Computed values

Nb₅Tl₂Te₂ in I4/mmm | GGA-PBEsol | volume 22.0 Å³ per atom
marcasite-type ruthenium diarsenide, elements: metals | r²SCAN | formation energy E_f of the most favorable swap defect between two different elements 5.72 eV